PET-MAD-S 1.6 (machine-learned potential) predicts that La2Cu6In (P-3m1) has a lowest zone-centre optic mode frequency (negative when imaginary) of 79.31 1/cm.
PET-OMAD-S (machine-learned potential) gives Cd2GeSiN4 (I-42m) an average volume per atom of 12.3 Å³/atom.
DFT (r2SCAN) predicts that tetragonal Sn₂Ag₂La (I4/mmm) has a unit-cell parameter a of 4.565 Å, a unit-cell edge length c of 11.86 Å, a theoretical density of 7.959 g/cc and an avg. NN distance rNN of 2.920 Å.
DFT-PBEsol gives rhombohedral BiAg₆PS₆ (R3) an average volume per atom of 21.0 Å³/atom.
SevenNet-l3i5 (machine-learned potential) predicts that rhombohedral Sc₃O (R-3c) has a polycrystalline shear modulus in the Voigt-Reuss-Hill approximation of 48.16 GPa, a Hill Young's modulus EH of 127.4 GPa, an elastic stiffness coefficient c11 of 187.9 GPa, an elastic stiffness coefficient c12 of 80.98 GPa, an elastic stiffness coefficient c13 of 85.06 GPa and an elastic stiffness coefficient c33 of 198.2 GPa.
DFT (r2SCAN) gives orthorhombic SnZn₄Te₅ (Imm2) a formation enthalpy of -0.41 eV atom⁻¹.
DFT-PBEsol predicts that rhombohedral HgNa₄P₂ (R-3m) has a formation enthalpy of -0.35 eV atom⁻¹.
AM05 predicts that trigonal HfBaAs₂O₈ (P-3m1) (remark: doubtful: it includes the strain energy of another functional's geometry) has a formation enthalpy of -2.15 eV atom⁻¹.
mBEEF predicts that SrYMg4Co2 (Amm2) (remark: doubtful: a missing or small moment may come from starting with too little spin, or none) has a near-Fermi-level density of states (DOS, window half-width ≈ 0.2 eV) of 0.776 states/eV per atom.
PBEsol+DMFT gives V6AgSe8 (R-3) a calculated VBM–CBM gap of 0.00 eV.
DFT-PBEsol predicts that triclinic PbMg₃SrN₄ (P1) (ordered, space group P1, 46% unlike pairs) (remark: doubtful: it relaxed to a cell whose proportions differ from the given one's by over 8%) has a relative energy vs. the Cm ordering with 46% heteroatomic pairs of 7.378 meV/atom.
DFT (r2SCAN) predicts that orthorhombic Ru₄AgIr₂ (Imm2) (at p = 6 GPa) has a near-Fermi-level density of states (DOS, window half-width ≈ 0.2 eV) of 0.933 states/eV per atom.